Computed values

| Formula | Space group | Method | Surface energy [J/m2] |
|---|---|---|---|
| Bi1 K3 O4(011) surface | P-1 | r2SCAN meta-GGA | 0.4 |